Relaxed structures from a DFT study of Si on As's site at the As core of the 30° Shockley partial in AlAs (F-43m)

They can include metastable forms and reference structures, such as a clean host or a free molecule. Learned potentials proposed many of the starting structures, and made any amorphous part.

The defect in the dipole's cell (Al288As287Si, charge -1), relaxed in r2SCAN:
576
Lattice="21.4726 -19.6914 0.9582 20.3661 19.6914 -0.876 0 0 16.0645" pbc="T T T"
As 12.514 9.423 -0.377
Al 14.851 10.233 -0.254
Al 28.771 10.231 -0.311
As 17.216 6.143 -0.205
As 24.185 6.13 -0.176
Al 26.498 6.944 -0.231
Al 19.541 6.954 -0.173
As 19.515 9.411 -0.187
As 26.466 9.399 -0.234
Al 21.836 10.227 -0.183
As 14.879 12.696 -0.228
Al 17.213 13.513 -0.154
Al 24.154 13.507 -0.18
Al 17.281 3.687 -0.139
Al 24.255 3.674 -0.12
As 21.838 12.685 -0.147
As 17.279 15.972 -0.064
As 24.177 15.963 -0.104
Al 15.23 0.416 0.039
Al 22.065 0.4 0.028
Al 19.615 16.808 -0.044
As 12.988 -0.459 0.126
Al 26.907 -2.861 0.223
Al 13.005 -2.922 0.281
As 29.341 -6.948 0.383
As 31.693 -3.596 0.37
Al 10.74 -6.303 0.465
Al 31.671 -6.08 0.473
As 10.77 -3.893 0.466
As 8.404 -7.025 0.597
Al 6.114 -2.891 0.701
Al 34.049 -2.818 0.826
As 6.168 -0.421 0.853
Al 3.924 0.431 0.946
As 41.282 -0.42 1.062
Al 38.985 0.41 1.129
As 34.213 -0.375 1.225
As 4.24 2.884 1.205
Al 6.6 3.688 1.27
As 6.652 6.153 1.376
Al 34.547 3.748 1.475
As 34.586 6.198 1.511
As 32.238 3.019 1.633
Al 8.998 6.937 1.553
Al 11.346 10.268 1.609
As 11.439 2.82 1.665
As 13.706 6.141 1.708
Al 29.957 7.004 1.658
As 29.941 9.447 1.677
As 9.604 -0.618 1.785
Al 13.758 3.68 1.784
Al 27.724 3.681 1.827
As 20.707 6.134 1.842
As 27.663 6.141 1.77
Al 23.025 6.949 1.832
Al 16.037 6.956 1.79
As 16.023 9.417 1.766
As 22.994 9.406 1.822
Al 18.352 10.232 1.82
Al 25.31 10.22 1.781
As 25.301 12.675 1.813
As 30.08 -0.43 1.918
As 18.456 2.863 1.891
As 25.419 2.858 1.893
Al 20.774 3.678 1.903
As 18.368 12.691 1.856
Al 20.692 13.513 1.872
Al 23.068 16.807 1.931
As 23.253 -0.421 2.038
Al 25.56 0.402 2.003
As 20.745 15.972 1.958
As 16.304 -0.414 2.101
Al 11.786 0.403 2.061
Al 18.605 0.41 2.054
As 18.762 -16.817 2.208
Al 21.08 -15.988 2.168
As 21.145 -13.526 2.248
As 21.077 -3.69 2.18
Al 16.434 -2.871 2.21
Al 23.394 -2.875 2.183
Al 16.529 -12.69 2.307
Al 23.469 -12.706 2.256
As 16.531 -10.234 2.332
As 23.49 -10.243 2.284
Al 18.845 -9.421 2.286
Al 25.818 -9.429 2.326
As 18.821 -6.963 2.268
As 25.81 -6.968 2.297
Al 21.137 -6.148 2.251
As 14.137 -3.706 2.307
As 28.097 -3.688 2.272
Al 30.421 -2.831 2.306
Al 32.213 0.667 2.301
Al 14.179 -6.165 2.35
Al 28.139 -6.146 2.367
Al 9.566 -3.016 2.403
As 30.495 -10.274 2.468
Al 11.895 -9.452 2.464
As 11.88 -7.005 2.494
As 32.84 -6.943 2.513
Al 7.244 -6.204 2.612
Al 35.185 -6.157 2.728
As 7.255 -3.756 2.667
Al 7.503 0.41 2.74
As 35.242 -3.696 2.815
Al 37.598 -2.884 2.91
As 2.846 -0.42 2.971
Al 0.556 0.418 3.031
As 37.82 -0.43 3.114
Al 35.519 0.373 3.215
As 7.817 2.826 3.268
As 35.666 2.856 3.444
Al 33.434 6.995 3.54
Al 10.184 3.59 3.606
As 10.18 6.077 3.591
As 12.513 9.419 3.64
Al 31.145 3.82 3.675
As 31.104 6.253 3.662
Al 12.508 6.941 3.694
Al 28.781 10.244 3.699
As 14.943 2.858 3.832
As 28.888 2.857 3.824
As 17.212 6.135 3.812
As 24.192 6.136 3.838
Al 19.538 6.951 3.844
Al 26.504 6.958 3.781
As 19.517 9.41 3.829
As 26.472 9.414 3.779
Al 14.847 10.236 3.763
Al 21.839 10.23 3.834
As 14.87 12.701 3.79
Al 24.169 13.513 3.838
As 21.947 2.859 3.919
Al 17.274 3.677 3.882
Al 24.255 3.678 3.893
As 21.849 12.69 3.869
Al 17.205 13.513 3.866
As 24.22 15.976 3.913
As 26.687 -0.421 4.046
Al 22.092 0.404 4.035
Al 28.992 0.38 3.963
As 17.261 15.973 3.961
Al 19.595 16.805 3.978
As 19.794 -0.418 4.054
Al 15.085 0.409 4.079
As 22.225 -16.81 4.172
Al 17.603 -15.995 4.23
Al 24.56 -15.987 4.177
As 17.606 -3.695 4.214
As 24.573 -3.695 4.213
Al 19.911 -2.873 4.18
Al 26.896 -2.868 4.247
As 12.756 -0.428 4.193
As 17.669 -13.529 4.301
As 24.628 -13.523 4.267
Al 19.985 -12.707 4.263
Al 26.961 -12.706 4.331
As 20 -10.243 4.292
As 26.994 -10.239 4.348
Al 22.321 -9.426 4.288
As 15.353 -6.975 4.343
As 22.304 -6.965 4.268
Al 17.66 -6.151 4.279
Al 24.629 -6.152 4.291
Al 12.956 -2.884 4.302
As 13.07 -10.254 4.441
Al 15.375 -9.428 4.352
As 29.344 -6.945 4.399
As 31.707 -3.588 4.382
Al 29.33 -9.422 4.452
Al 10.691 -6.151 4.489
Al 31.675 -6.077 4.487
As 10.649 -3.666 4.503
As 8.396 -6.996 4.607
Al 6.18 -2.898 4.721
Al 34.086 -2.85 4.829
As 6.436 -0.433 4.814
Al 4.097 0.409 4.943
Al 32.283 0.666 4.89
As 41.215 -0.422 5.093
Al 38.921 0.413 5.165
As 4.268 2.87 5.215
As 34.422 -0.443 5.259
Al 6.617 3.675 5.274
As 6.662 6.143 5.379
Al 34.569 3.754 5.477
As 34.594 6.202 5.53
Al 9.002 6.935 5.564
Al 11.345 10.269 5.624
As 11.396 2.791 5.706
As 32.281 2.997 5.654
As 13.694 6.122 5.729
Al 29.951 7.013 5.686
As 29.938 9.455 5.694
Al 13.736 3.655 5.81
Al 27.714 3.685 5.816
As 27.659 6.145 5.782
Al 16.028 6.946 5.805
Al 23.027 6.948 5.846
As 16.019 9.409 5.78
As 22.993 9.404 5.838
Al 18.349 10.227 5.834
Al 25.309 10.216 5.799
As 25.296 12.669 5.836
As 18.463 2.863 5.905
As 25.411 2.859 5.906
Al 20.779 3.678 5.918
As 20.709 6.134 5.858
As 18.369 12.687 5.868
Al 20.694 13.511 5.885
Al 23.072 16.811 5.94
As 30.276 -0.364 5.961
Al 18.623 0.409 6.038
Al 25.527 0.402 6.035
As 20.749 15.971 5.964
As 16.328 -0.42 6.056
As 23.23 -0.423 6.067
As 18.747 -16.815 6.226
Al 21.068 -15.987 6.188
As 21.074 -3.691 6.204
Al 16.436 -2.876 6.211
Al 23.39 -2.876 6.203
As 21.14 -13.524 6.264
Al 16.534 -12.687 6.324
Al 23.464 -12.701 6.273
As 23.491 -10.238 6.299
Al 18.845 -9.42 6.306
Al 25.819 -9.42 6.344
As 18.819 -6.962 6.291
As 25.818 -6.957 6.313
Al 21.135 -6.148 6.271
As 14.141 -3.714 6.288
As 28.122 -3.666 6.284
Al 30.451 -2.794 6.319
Al 11.656 0.388 6.269
As 16.532 -10.231 6.355
Al 11.895 -9.457 6.449
As 11.884 -7.011 6.445
Al 14.184 -6.171 6.351
Al 28.15 -6.131 6.382
As 30.496 -10.276 6.482
As 32.837 -6.943 6.53
Al 7.239 -6.216 6.64
Al 9.537 -3.011 6.631
As 7.233 -3.773 6.722
Al 35.18 -6.156 6.754
As 35.228 -3.695 6.857
Al 37.581 -2.878 6.938
As 2.873 -0.413 6.921
Al 0.577 0.417 7.002
Al 7.367 0.436 6.953
As 9.545 -0.605 7.239
As 37.767 -0.419 7.173
Al 35.468 0.434 7.303
As 7.78 2.86 7.304
As 35.665 2.893 7.473
Al 10.161 3.606 7.639
As 10.172 6.089 7.61
Al 33.427 7.004 7.555
Al 31.122 3.758 7.666
As 31.112 6.209 7.668
Al 12.504 6.944 7.711
As 12.512 9.421 7.656
Al 28.771 10.232 7.716
As 14.965 2.86 7.845
As 28.854 2.883 7.83
As 17.216 6.143 7.827
Al 26.499 6.945 7.8
As 19.515 9.411 7.846
As 26.466 9.4 7.797
Al 14.849 10.231 7.778
As 14.878 12.694 7.804
Al 29.027 0.434 7.913
As 21.944 2.856 7.939
Al 17.283 3.688 7.894
Al 24.256 3.675 7.913
As 24.186 6.13 7.856
Al 19.541 6.954 7.859
Al 21.836 10.226 7.851
As 21.837 12.683 7.887
Al 17.212 13.511 7.879
Al 24.153 13.505 7.858
As 24.175 15.96 7.935
As 26.726 -0.411 8.033
As 17.278 15.97 7.968
Al 19.613 16.807 7.992
As 19.757 -0.415 8.081
Al 15.235 0.417 8.071
Al 22.066 0.4 8.061
As 22.231 -16.812 8.179
Al 24.567 -15.99 8.191
As 17.587 -3.689 8.234
As 24.582 -3.689 8.227
Al 19.897 -2.871 8.199
As 12.994 -0.459 8.158
Al 17.61 -15.988 8.255
As 17.672 -13.524 8.32
As 24.63 -13.525 8.274
Al 19.987 -12.704 8.282
Al 26.965 -12.715 8.34
As 20.005 -10.242 8.308
Al 22.324 -9.424 8.305
As 22.31 -6.964 8.283
Al 17.648 -6.148 8.298
Al 24.634 -6.148 8.306
Al 13.008 -2.923 8.313
Al 26.907 -2.861 8.256
As 26.994 -10.245 8.359
Al 15.363 -9.423 8.37
As 15.336 -6.966 8.364
As 29.341 -6.949 8.415
As 31.692 -3.596 8.402
As 13.049 -10.232 8.46
Al 29.329 -9.427 8.467
Al 10.742 -6.305 8.497
Al 31.671 -6.081 8.506
As 10.774 -3.894 8.506
As 8.404 -7.023 8.621
Al 6.111 -2.895 8.749
Al 34.049 -2.819 8.859
As 6.164 -0.426 8.871
Al 3.923 0.43 9
As 41.277 -0.422 9.095
Al 38.981 0.41 9.16
As 4.241 2.883 9.243
As 34.212 -0.375 9.258
Al 6.602 3.689 9.311
As 6.651 6.155 9.403
Al 34.547 3.749 9.508
As 34.586 6.198 9.544
Al 8.997 6.937 9.588
Al 11.346 10.268 9.641
As 11.437 2.818 9.7
As 32.238 3.02 9.666
As 13.705 6.14 9.741
Al 29.956 7.007 9.689
As 29.938 9.451 9.708
As 9.581 -0.605 9.769
Al 13.756 3.679 9.816
As 27.663 6.141 9.802
Al 16.036 6.955 9.822
As 16.022 9.416 9.799
Al 25.308 10.218 9.814
As 25.299 12.67 9.847
As 18.455 2.862 9.925
As 25.419 2.858 9.925
Al 20.773 3.677 9.935
Al 27.724 3.681 9.859
As 20.706 6.133 9.875
Al 23.024 6.947 9.864
As 22.992 9.403 9.854
Al 18.35 10.231 9.852
As 18.366 12.69 9.888
Al 20.691 13.512 9.906
As 30.08 -0.429 9.951
Al 25.56 0.402 10.036
As 20.745 15.97 9.991
Al 23.07 16.811 9.978
As 16.301 -0.413 10.137
As 23.254 -0.421 10.071
Al 11.77 0.395 10.083
Al 18.603 0.409 10.088
As 18.761 -16.817 10.24
Al 21.079 -15.989 10.204
As 21.078 -3.691 10.214
Al 16.431 -2.871 10.244
Al 23.395 -2.875 10.216
As 21.145 -13.526 10.279
Al 16.529 -12.69 10.341
Al 23.469 -12.707 10.289
As 23.491 -10.244 10.314
Al 18.845 -9.421 10.319
As 18.821 -6.963 10.302
As 25.81 -6.968 10.329
Al 21.137 -6.148 10.284
As 14.133 -3.704 10.343
As 28.097 -3.688 10.304
Al 30.421 -2.831 10.339
Al 32.214 0.667 10.334
As 16.531 -10.234 10.365
Al 25.818 -9.43 10.359
Al 14.175 -6.163 10.384
Al 28.139 -6.146 10.399
Al 9.543 -3.003 10.426
As 30.495 -10.274 10.5
Al 11.892 -9.448 10.498
As 11.876 -7 10.531
As 32.84 -6.943 10.545
Al 7.242 -6.206 10.639
As 7.247 -3.772 10.703
Al 35.185 -6.157 10.76
As 35.242 -3.696 10.847
Al 7.492 0.397 10.807
Al 37.598 -2.885 10.943
As 2.841 -0.42 11.014
As 37.82 -0.43 11.147
Al 0.561 0.415 11.062
Al 35.52 0.373 11.247
As 7.822 2.839 11.289
As 35.667 2.856 11.476
Al 10.174 3.598 11.635
As 10.184 6.084 11.624
Al 33.433 6.996 11.573
Al 31.144 3.822 11.707
As 31.103 6.255 11.694
Al 12.509 6.945 11.727
As 12.514 9.422 11.673
Al 28.78 10.247 11.731
As 17.209 6.133 11.845
Al 26.503 6.958 11.814
As 26.471 9.413 11.812
Al 14.848 10.238 11.796
As 14.871 12.702 11.823
As 14.938 2.857 11.865
As 28.888 2.858 11.856
Al 17.269 3.674 11.915
Al 24.255 3.677 11.926
As 24.191 6.134 11.87
Al 19.535 6.948 11.877
As 19.514 9.406 11.861
Al 21.835 10.226 11.867
As 21.845 12.683 11.901
Al 17.205 13.514 11.899
Al 24.162 13.512 11.871
As 24.227 15.961 11.945
Al 28.993 0.381 11.996
As 21.946 2.858 11.952
As 17.263 15.973 11.994
Al 19.597 16.806 12.011
As 19.792 -0.418 12.087
As 26.688 -0.421 12.078
Al 15.07 0.408 12.11
Al 22.091 0.403 12.067
As 22.227 -16.811 12.204
Al 24.562 -15.986 12.222
As 17.604 -3.695 12.247
As 24.573 -3.695 12.246
Al 19.909 -2.874 12.213
As 12.736 -0.425 12.226
Al 17.604 -15.996 12.263
As 17.67 -13.529 12.333
As 24.629 -13.52 12.297
Al 19.986 -12.708 12.296
As 20.001 -10.244 12.324
Al 22.322 -9.427 12.32
As 22.305 -6.966 12.3
Al 17.658 -6.151 12.311
Al 24.63 -6.153 12.324
Al 12.941 -2.88 12.334
Al 26.896 -2.868 12.279
Al 26.963 -12.708 12.365
As 26.996 -10.239 12.379
Al 15.374 -9.427 12.385
As 15.351 -6.973 12.375
As 29.345 -6.944 12.431
As 31.707 -3.587 12.414
As 13.068 -10.253 12.474
Al 29.331 -9.421 12.484
Al 10.68 -6.137 12.522
Al 31.676 -6.076 12.519
As 10.63 -3.648 12.535
As 8.391 -6.997 12.64
Al 6.179 -2.844 12.758
Si 6.478 -0.438 12.84
Al 34.087 -2.849 12.861
Al 32.283 0.666 12.923
Al 4.185 0.393 12.964
As 41.218 -0.421 13.127
Al 38.925 0.412 13.198
As 34.423 -0.442 13.291
As 4.265 2.875 13.25
Al 6.618 3.666 13.304
As 6.664 6.141 13.411
Al 34.57 3.754 13.509
As 34.595 6.202 13.562
Al 9.001 6.938 13.595
As 11.388 2.79 13.738
As 32.281 2.998 13.686
Al 29.95 7.015 13.718
As 29.936 9.457 13.728
Al 11.346 10.271 13.656
Al 13.727 3.653 13.842
Al 27.714 3.685 13.849
As 13.693 6.121 13.761
As 27.658 6.145 13.815
Al 16.027 6.946 13.838
As 16.019 9.409 13.812
Al 25.306 10.214 13.832
As 18.46 2.862 13.937
As 25.411 2.859 13.938
As 20.708 6.132 13.89
Al 23.025 6.946 13.879
As 22.991 9.4 13.87
Al 18.349 10.227 13.866
As 18.369 12.687 13.9
As 25.294 12.663 13.867
Al 20.694 13.513 13.915
As 30.276 -0.363 13.993
Al 20.777 3.676 13.95
As 20.754 15.973 13.996
Al 23.078 16.819 13.958
As 16.32 -0.42 14.086
As 23.229 -0.424 14.098
Al 18.616 0.408 14.07
Al 25.527 0.402 14.067
Al 21.071 -15.989 14.22
As 21.074 -3.692 14.236
Al 16.43 -2.876 14.242
Al 23.39 -2.877 14.235
As 18.748 -16.816 14.258
As 21.142 -13.525 14.296
Al 23.466 -12.701 14.305
As 23.492 -10.238 14.331
Al 18.846 -9.42 14.338
As 18.819 -6.962 14.323
As 25.819 -6.958 14.345
Al 21.136 -6.149 14.303
As 14.134 -3.712 14.317
As 28.123 -3.666 14.316
Al 11.627 0.383 14.312
Al 16.535 -12.687 14.356
As 16.533 -10.231 14.386
Al 25.822 -9.422 14.376
Al 14.179 -6.168 14.383
Al 28.15 -6.131 14.414
Al 30.452 -2.794 14.351
As 30.497 -10.273 14.514
Al 11.892 -9.452 14.48
As 11.878 -7.006 14.474
As 32.838 -6.941 14.562
Al 7.238 -6.22 14.679
Al 9.512 -2.991 14.671
Al 35.181 -6.154 14.786
As 7.223 -3.791 14.753
As 35.229 -3.693 14.89
As 2.881 -0.406 14.935
Al 7.339 0.442 14.943
Al 37.583 -2.877 14.97
Al 0.591 0.416 15.034
As 37.77 -0.418 15.206
As 9.516 -0.59 15.316
Al 35.47 0.434 15.336
As 7.784 2.865 15.347
As 35.666 2.893 15.505
As 10.175 6.094 15.642
Al 33.427 7.004 15.586
Al 10.153 3.612 15.668
Al 31.122 3.758 15.698
As 31.112 6.209 15.699
Al 12.505 6.947 15.742
Al 29.027 0.434 15.946
As 14.962 2.86 15.876
As 28.854 2.883 15.862
As 21.944 2.856 15.971
As 19.756 -0.415 16.11
As 26.726 -0.412 16.065
As 22.234 -16.811 16.212
Al 24.569 -15.983 16.211
Al 19.896 -2.871 16.229
Al 17.611 -15.989 16.286
As 24.631 -13.52 16.309
Al 19.988 -12.705 16.313
As 20.005 -10.243 16.34
Al 22.325 -9.425 16.337
As 22.31 -6.964 16.316
Al 17.648 -6.148 16.328
Al 24.634 -6.148 16.338
As 17.586 -3.689 16.264
As 24.582 -3.689 16.259
As 17.673 -13.524 16.351
Al 26.968 -12.717 16.37
As 26.996 -10.247 16.394
Al 15.363 -9.423 16.401
As 15.336 -6.966 16.393
As 13.049 -10.232 16.489
Al 29.33 -9.426 16.498
